Relaxed structures from a DFT study of these cases:
- bis(ethylbenzene)molybdenum adsorbed on a full inhibitor layer of aniline (bound by aniline → C6H6N* + ½ H2; 2.7 per nm²) on bare W(110)
- the reaction Mo(PhEt)2 → C16H19Mo* + H* (by C-H scission; Mo(PhEt)2 = bis(ethylbenzene)molybdenum) at a full inhibitor layer of aniline (bound by aniline → C6H6N* + ½ H2; 2.7 per nm²) on bare W(110)
- bis(ethylbenzene)molybdenum adsorbed on a full inhibitor layer of aniline (bound by aniline → C6H6N* + ½ H2; 2.7 per nm²), less one molecule per cell, on bare W(110)
- the reaction Mo(PhEt)2 → C16H19Mo* + H* (by C-H scission; Mo(PhEt)2 = bis(ethylbenzene)molybdenum) at a full inhibitor layer of aniline (bound by aniline → C6H6N* + ½ H2; 2.7 per nm²), less one molecule per cell, on bare W(110)

They can include metastable forms and reference structures, such as a clean host or a free molecule. Learned potentials proposed many of the starting structures, and made any amorphous part.

A slab (C34H38MoN3W84), relaxed in r2SCAN+rVV10 with the first 42 atoms held:
160
Lattice="12.9382 0 0 -5.9863 11.47 0 0 0 27.5" pbc="T T F"
W 3.862 0.273 6
W 11.586 0.819 6
W 6.373 1.365 6
W 1.159 1.912 6
W 8.883 2.458 6
W 3.669 3.004 6
W -1.545 3.55 6
W 6.179 4.096 6
W 0.965 4.643 6
W 8.69 5.189 6
W 3.476 5.735 6
W -1.738 6.281 6
W 5.986 6.827 6
W 0.772 7.374 6
W 8.497 7.92 6
W 3.283 8.466 6
W -1.931 9.012 6
W 5.793 9.558 6
W 0.579 10.104 6
W -4.635 10.651 6
W 3.09 11.197 6
W 0 0 8.235
W 7.724 0.546 8.235
W 2.51 1.092 8.235
W 10.235 1.639 8.235
W 5.021 2.185 8.235
W -0.193 2.731 8.235
W 7.531 3.277 8.235
W 2.317 3.823 8.235
W 10.042 4.37 8.235
W 4.828 4.916 8.235
W -0.386 5.462 8.235
W 7.338 6.008 8.235
W 2.124 6.554 8.235
W -3.09 7.101 8.235
W 4.635 7.647 8.235
W -0.579 8.193 8.235
W 7.145 8.739 8.235
W 1.931 9.285 8.235
W -3.283 9.832 8.235
W 4.441 10.378 8.235
W -0.772 10.924 8.235
W 3.87 0.276 10.444
W -1.557 3.556 10.448
W 0.757 7.403 10.441
W 0.59 10.104 10.434
W 3.115 11.165 10.42
W 11.59 0.837 10.463
W 6.354 1.363 10.464
W 1.151 1.921 10.53
W 8.881 2.453 10.477
W 3.639 3.013 10.483
W 6.205 4.081 10.475
W 0.963 4.648 10.494
W 8.69 5.173 10.467
W 3.463 5.743 10.489
W -1.748 6.297 10.463
W 6.001 6.813 10.47
W 8.494 7.915 10.487
W 3.29 8.445 10.451
W -1.924 9.033 10.48
W 5.81 9.55 10.517
W -4.63 10.661 10.504
W 7.848 0.519 12.592
W 10.253 1.691 12.599
W 10.017 4.361 12.617
W 4.852 4.859 12.637
W -0.437 5.532 12.566
W -3.091 7.134 12.62
W -3.278 9.827 12.638
W 4.414 10.41 12.583
W 2.632 1.066 12.71
W 5.031 2.155 12.654
W -0.199 2.79 12.687
W 7.519 3.261 12.719
W 7.367 5.993 12.723
W 2.057 6.56 12.668
W 4.636 7.614 12.725
W -0.616 8.236 12.655
W 7.104 8.734 12.702
W 1.931 9.238 12.67
W -0.685 10.931 12.707
W 12.798 0.026 12.834
W 2.271 3.913 12.863
N 6.277 2.124 14.366
N 0.985 3.103 14.45
N 2.669 5.569 14.428
C 6.616 0.723 14.554
C 4.051 5.972 14.594
C -5.083 10.369 14.624
C -3.733 11.037 14.597
C 1.008 1.698 14.68
C 0.093 9.776 14.727
C 2.466 10.52 14.688
C 8.034 0.455 14.754
C 2.294 1.031 14.826
C 4.985 4.884 14.829
C 5.846 7.648 14.845
C 1.523 9.439 14.845
C -0.381 11.163 14.843
C 6.402 5.218 14.888
C 6.847 6.573 14.924
C 4.428 7.346 14.89
C -0.223 1.045 15.028
H 7.899 9.332 14.968
H 3.492 10.334 15.033
H -0.584 9.018 15.14
H -2.952 10.492 15.136
C 6.687 11.108 15.083
H 6.044 2.618 15.227
H 0.598 3.65 15.215
H 8.641 1.18 15.287
H 11.864 1.643 15.338
H -1.737 4.111 15.272
H 7.082 4.482 15.307
H 2.123 5.578 15.288
H 6.109 8.574 15.341
H 4.605 4.016 15.363
H 7.772 6.777 15.449
H 3.739 8.005 15.404
H 2.994 1.446 15.548
H 1.786 8.585 15.461
H 5.845 10.596 15.53
H -1.229 11.409 15.474
H -1.91 6.56 15.655
C 10.562 4.486 16.071
C -2.483 5.881 16.281
H 9.905 2.516 16.709
C 9.811 3.587 16.867
H 1.551 4.348 16.919
H 7.067 2.155 17.049
H 0.973 2.733 17.322
C 9.599 6.374 17.291
H -3.417 7.442 17.466
H 6.243 3.594 17.677
H 3.401 2.976 17.839
C 1.345 3.669 17.752
C 8.944 4.064 17.884
C 6.824 2.711 17.958
C 8.847 5.468 18.084
H 0.81 6.329 18.153
Mo -1.906 4.904 18.28
C 2.65 3.405 18.506
H 6.195 2.073 18.581
C 0.29 4.277 18.63
C 8.107 3.111 18.691
C 0.179 5.688 18.761
H 8.693 2.215 18.913
H 3.053 4.331 18.921
H 8.195 5.847 18.863
H -0.499 2.374 19.3
H 2.489 2.709 19.331
C -0.558 3.451 19.413
H 7.86 3.576 19.649
C -0.737 6.263 19.678
H -0.817 7.341 19.76
C -1.487 4.019 20.321
C -1.567 5.427 20.462
H 10.8 3.377 20.902
H -2.289 5.864 21.141

A slab (C34H38MoN3W84), relaxed in r2SCAN+rVV10 with the first 42 atoms held:
160
Lattice="12.9382 0 0 -5.9863 11.47 0 0 0 27.5" pbc="T T F"
W 3.862 0.273 6
W 11.586 0.819 6
W 6.373 1.365 6
W 1.159 1.912 6
W 8.883 2.458 6
W 3.669 3.004 6
W -1.545 3.55 6
W 6.179 4.096 6
W 0.965 4.643 6
W 8.69 5.189 6
W 3.476 5.735 6
W -1.738 6.281 6
W 5.986 6.827 6
W 0.772 7.374 6
W 8.497 7.92 6
W 3.283 8.466 6
W -1.931 9.012 6
W 5.793 9.558 6
W 0.579 10.104 6
W -4.635 10.651 6
W 3.09 11.197 6
W 0 0 8.235
W 7.724 0.546 8.235
W 2.51 1.092 8.235
W 10.235 1.639 8.235
W 5.021 2.185 8.235
W -0.193 2.731 8.235
W 7.531 3.277 8.235
W 2.317 3.823 8.235
W 10.042 4.37 8.235
W 4.828 4.916 8.235
W -0.386 5.462 8.235
W 7.338 6.008 8.235
W 2.124 6.554 8.235
W -3.09 7.101 8.235
W 4.635 7.647 8.235
W -0.579 8.193 8.235
W 7.145 8.739 8.235
W 1.931 9.285 8.235
W -3.283 9.832 8.235
W 4.441 10.378 8.235
W -0.772 10.924 8.235
W 3.873 0.273 10.44
W 3.287 8.448 10.447
W 3.115 11.159 10.415
W 11.589 0.84 10.462
W 6.354 1.362 10.458
W 1.149 1.922 10.536
W 8.885 2.455 10.468
W 3.646 3.007 10.482
W -1.55 3.566 10.454
W 6.208 4.086 10.468
W 0.974 4.636 10.486
W 8.695 5.188 10.471
W 3.464 5.741 10.481
W -1.748 6.307 10.465
W 5.995 6.819 10.466
W 0.752 7.396 10.459
W 8.475 7.919 10.468
W -1.929 9.018 10.505
W 5.804 9.555 10.51
W 0.577 10.087 10.453
W -4.626 10.663 10.502
W 7.84 0.521 12.557
W 10.244 1.69 12.599
W 5.039 2.15 12.649
W 10.029 4.328 12.623
W 4.853 4.855 12.623
W -0.438 5.528 12.579
W 2.1 6.57 12.628
W -3.278 9.849 12.616
W 4.405 10.405 12.584
W 2.633 1.082 12.706
W -0.199 2.784 12.707
W 7.52 3.257 12.696
W 7.349 6.013 12.748
W -3.095 7.114 12.695
W 4.644 7.611 12.722
W 7.107 8.761 12.668
W 1.924 9.237 12.689
W -0.683 10.932 12.719
W 12.794 0.028 12.827
W 2.28 3.901 12.841
W -0.62 8.217 12.792
H 9.014 5.713 13.689
N 6.346 2.197 14.347
H -0.902 5.532 14.448
N 2.658 5.544 14.384
C 6.704 0.813 14.55
N 1.004 3.122 14.463
C 4.031 5.955 14.568
C -2.101 7.383 14.615
C -5.092 10.387 14.598
C 2.533 10.582 14.629
C -3.736 11.053 14.575
C 8.123 0.531 14.709
C 1.012 1.718 14.691
C -0.785 6.705 14.691
C 2.292 1.042 14.823
C 4.945 4.854 14.8
C 6.36 5.185 14.837
C 0.151 9.897 14.8
C -0.298 11.278 14.85
C 6.821 6.537 14.929
C 4.413 7.319 14.902
C 5.824 7.612 14.884
H 7.872 9.34 14.915
C 1.571 9.528 14.864
C -0.224 1.062 15.013
H 3.565 10.387 14.961
H -2.948 10.507 15.103
C 6.682 11.122 15.066
H 8.752 1.24 15.243
H 6.076 2.679 15.205
H 0.586 3.683 15.204
H 7.011 4.421 15.233
H 11.863 1.648 15.332
H 2.151 5.412 15.255
H -0.517 9.21 15.293
H 4.562 4.003 15.358
H 3.711 7.99 15.379
H 6.1 8.545 15.361
H 4.832 0.081 15.459
H 2.998 1.449 15.543
H 7.749 6.72 15.459
H 1.835 8.691 15.502
H 5.843 10.612 15.519
H 10.484 3.11 15.552
C -2.574 7.998 15.831
H -3.575 8.418 15.842
C -0.016 6.831 15.928
H 0.967 6.39 16.013
H 8.436 4.33 16.129
C 10.469 3.699 16.467
Mo -1.937 5.949 16.643
C 9.297 4.437 16.769
H -0.42 3.263 17.035
C -0.474 7.627 17.001
C -1.779 8.183 16.995
C -1.318 3.825 17.261
H -2.487 10.912 17.254
H 7.556 6.503 17.511
H 6.617 4.242 17.93
C 9.226 5.241 17.943
H 0.151 7.744 17.881
H -0.899 10.611 17.964
C -1.971 10.448 18.097
C -2.292 8.955 18.179
C 7.941 5.911 18.344
H -3.375 8.813 18.252
C -1.342 4.704 18.386
C -2.558 5.346 18.748
C 6.874 4.898 18.764
H -0.461 4.823 19.004
H -2.287 10.964 19.006
H 5.962 5.407 19.081
H -1.856 8.536 19.091
H 8.144 6.604 19.165
H 7.224 4.273 19.587
H -2.581 5.988 19.621

A slab (C34H38MoN3W84), relaxed in r2SCAN+rVV10 with the first 42 atoms held:
160
Lattice="12.9382 0 0 -5.9863 11.47 0 0 0 27.5" pbc="T T F"
W 3.862 0.273 6
W 11.586 0.819 6
W 6.373 1.365 6
W 1.159 1.912 6
W 8.883 2.458 6
W 3.669 3.004 6
W -1.545 3.55 6
W 6.179 4.096 6
W 0.965 4.643 6
W 8.69 5.189 6
W 3.476 5.735 6
W -1.738 6.281 6
W 5.986 6.827 6
W 0.772 7.374 6
W 8.497 7.92 6
W 3.283 8.466 6
W -1.931 9.012 6
W 5.793 9.558 6
W 0.579 10.104 6
W -4.635 10.651 6
W 3.09 11.197 6
W 0 0 8.235
W 7.724 0.546 8.235
W 2.51 1.092 8.235
W 10.235 1.639 8.235
W 5.021 2.185 8.235
W -0.193 2.731 8.235
W 7.531 3.277 8.235
W 2.317 3.823 8.235
W 10.042 4.37 8.235
W 4.828 4.916 8.235
W -0.386 5.462 8.235
W 7.338 6.008 8.235
W 2.124 6.554 8.235
W -3.09 7.101 8.235
W 4.635 7.647 8.235
W -0.579 8.193 8.235
W 7.145 8.739 8.235
W 1.931 9.285 8.235
W -3.283 9.832 8.235
W 4.441 10.378 8.235
W -0.772 10.924 8.235
W 3.875 0.271 10.442
W 3.284 8.45 10.446
W 3.113 11.165 10.418
W 11.59 0.841 10.462
W 6.358 1.362 10.462
W 1.152 1.921 10.533
W 8.886 2.456 10.474
W 3.651 3.008 10.482
W -1.546 3.569 10.458
W 6.202 4.085 10.456
W 0.979 4.635 10.483
W 8.694 5.186 10.469
W 3.463 5.742 10.484
W -1.751 6.3 10.46
W 5.997 6.82 10.462
W 0.75 7.392 10.459
W 8.473 7.922 10.46
W -1.931 9.012 10.507
W 5.801 9.558 10.511
W 0.577 10.085 10.455
W -4.628 10.662 10.501
W 7.834 0.508 12.567
W 10.255 1.68 12.605
W 10.019 4.37 12.647
W 4.867 4.858 12.621
W -0.44 5.516 12.576
W 2.101 6.567 12.633
W -3.279 9.84 12.612
W 4.4 10.416 12.585
W 2.641 1.074 12.702
W 5.048 2.148 12.653
W -0.175 2.78 12.703
W 7.516 3.273 12.707
W 7.356 6.029 12.705
W -3.116 7.086 12.686
W 4.633 7.62 12.719
W 7.099 8.754 12.674
W 1.916 9.232 12.686
W -0.687 10.928 12.725
W 12.792 0.028 12.828
W 2.29 3.902 12.844
W -0.629 8.203 12.786
H 9.188 3.112 13.774
N 6.323 2.187 14.364
H -0.93 5.488 14.428
N 2.683 5.552 14.39
N 1.018 3.112 14.468
C 6.677 0.799 14.559
C 4.057 5.969 14.562
C -2.161 7.318 14.608
C -5.072 10.376 14.59
C 2.505 10.568 14.641
C -3.718 11.042 14.57
C 8.095 0.516 14.719
C 1.033 1.705 14.689
C -0.827 6.665 14.678
C 2.313 1.029 14.822
C 4.981 4.877 14.798
C 6.396 5.213 14.822
C 5.849 7.638 14.848
C 0.122 9.881 14.804
C 6.855 6.567 14.895
C 4.433 7.337 14.889
H 7.894 9.329 14.905
C 1.545 9.511 14.866
C -0.323 11.264 14.86
C -0.199 1.045 15.022
H 3.536 10.374 14.974
H -2.93 10.49 15.091
C 6.706 11.108 15.07
H 6.056 2.667 15.225
H 0.601 3.666 15.214
H 7.057 4.46 15.223
H 8.723 1.222 15.258
H 2.183 5.427 15.267
H 6.117 8.566 15.339
H -0.547 9.191 15.295
H 11.892 1.627 15.352
H 4.605 4.024 15.357
H 7.786 6.752 15.419
H 3.738 7.997 15.393
H 4.804 0.068 15.464
H 3.021 1.435 15.541
H 1.81 8.674 15.504
H 5.868 10.598 15.526
H 10.664 2.987 15.615
C -2.635 7.933 15.825
H -3.637 8.351 15.838
C -0.071 6.78 15.92
H 0.911 6.337 16.006
H 8.507 4.038 16.09
C 10.574 3.593 16.51
Mo -1.996 5.875 16.621
C 9.333 4.237 16.756
C -0.541 7.556 17.001
C -1.847 8.112 16.991
H -0.311 3.327 17.157
H -2.601 10.829 17.249
C -1.258 3.822 17.341
H 7.295 5.955 17.351
C 9.161 5.071 17.892
H 0.077 7.663 17.888
H -1.001 10.556 17.941
C -2.068 10.376 18.087
C -2.364 8.878 18.177
H 6.803 3.696 18.302
C 7.81 5.618 18.252
H -3.444 8.719 18.258
C -1.385 4.739 18.424
C -2.656 5.313 18.715
H 7.934 6.489 18.901
C 6.955 4.56 18.954
H -2.382 10.889 18.999
H -0.533 4.96 19.055
H -1.913 8.47 19.087
H 5.975 4.963 19.215
H -2.756 5.991 19.556
H 7.436 4.206 19.868
